Compound  Symmetry  System  Method  Remark  Result
AlB2-type vanadium diboride  P6/mmm  Hf_V defect, 1 in every 8 substituted  PET-OMAD-S (machine-learned potential)  -  ΔE_sub 0.0 eV
Pd3Au3Cu2(100) slab  Immm  5.9-Å-thick slab  rev-vdW-DF2  -  workfunction 5.4 eV
La3FeGa3Ge2  P-62m  -  HSE06  -  theoretical VBM–CBM gap 0.0 eV
AlSb (aluminum antimonide)  P42/mnm  (100) surface plane, 11.2-Å-thick slab  optPBE-vdW  doubtful: it includes the strain energy of another functional's geometry  E_surf 0.5 J/m^2
Y3Al2  P4/mbm  V_Y⁰ defect (6-fold site), 30-atom supercell, Y-rich conditions  r²SCAN  -  ΔE_f 3.4 eV
Pd3S2  R32  -  PET-MAD-S 1.6 (machine-learned potential)  -  formation energy per atom -0.2 eV per atom
MgCN2 (magnesium cyanamide)  R-3m  (11-20) surface plane, 8.2-Å-thick slab  PET-OMat-S (machine-learned potential)  -  E_surf 0.7 J/m^2
ZrRu6P4  P-6m2  -  SOGGA  -  electronic density of states near the Fermi level (within about 0.4 eV) 0.390 states/eV per atom
CdZnIn4O8  C2/m  -  GGA-PBEsol  -  theoretical ε(lowest unoccupied) − ε(highest occupied) 0.103 eV
CuInS2  Pna21  (010) surface, 3.9 Å film  LDA  doubtful: it includes the strain energy of another functional's geometry  E_surf 0.6 J/m^2
Al5N2PSbAs  Cm  -  r²SCAN  -  average distance from As to its 4 nearest neighbors 2.404 Å; average distance from Sb to its 4 nearest neighbors 2.747 Å
BaSr2Fe2O6  I4/mmm  -  GGA-PBEsol  not the ground state  bulk modulus 95 GPa